First-principles data

According to DFT-LDA, Zn substituting for In in Ge2BiInTe5 (P3m1) (1 in 4) has a density of states within about 0.4 eV of the Fermi level of 0.243 states/eV per atom.
According to HSE, Zr₄Au₄AlGa₃ (P4̄3m) has a bulk modulus of 129 GPa.
At the DFT-LDA level, Cu substituting for Ag in Cs4AgI3 (Cmmm) (1 in 4) shows a computed widest gap near the Fermi level of 2.221 eV and a computed gap between filled and empty levels of 2.221 eV.
According to PET-MAD-S 1.6 (machine-learned potential), Sc₄Au₃Sn (R3̄m) has an elastic constant C44 of 29.52 GPa, a Poisson's ratio (Hill average) of 0.361, a longitudinal speed of sound in a polycrystal of 3.708 km/s, a transverse speed of sound in a polycrystal of 1.728 km/s and an elastic Debye temperature of 212.5 K.
According to r²SCAN, YAlCO (112̄0) (R3̄m) (6.9 Å film) has a computed band gap of 1.68 eV.
At the rev-vdW-DF2 level, Zr_Y (next to 3 As, 2 Bi and 1 Se) in Y₄BiAs₂Se (P2/m) (1 in 16) shows a density of states within about 0.4 eV of the Fermi level of 0.308 states/eV per atom.
According to r²SCAN, RuPdNi₂B₂ (Fmm2) (remark: doubtful: the average over energy may be far from the value at the Fermi level itself, and can even change the other way) has a density of states within about 0.4 eV of the Fermi level of 0.661 states/eV per atom.
At the vdW-DF3-opt1 level, a slab model of the (101̄1) surface of ZrB₂ (about 13 Å thick, with Ta for the outermost Zr) shows a density of states within about 0.2 eV of the Fermi level of 0.168 states/eV per atom.
According to r²SCAN, Ga₂STe₂ (Imm2) has an energy of formation of -0.53 eV/atom.
At the r²SCAN level, Pd₃Au₃Cu₂ (Immm) shows a lattice constant a of 3.948 Å, a lattice constant b of 4.030 Å, a lattice constant c of 15.09 Å, a density of 14.35 g/cm³, a mean distance to the nearest neighbour of 2.668 Å and a shortest distance between two atoms of 2.612 Å.
According to DFT-LDA, SrPdSi (001) (P2₁3) (6.5 Å film) has a density of states within about 0.2 eV of the Fermi level of 0.543 states/eV per atom.
According to DFT-LDA, Pb_Al (site 1 of 2) in ScInAl₂N₄ (Pmm2) (1 in 8) (remark: doubtful: it includes the strain energy of another functional's geometry) has a substitution energy of 7.08 eV.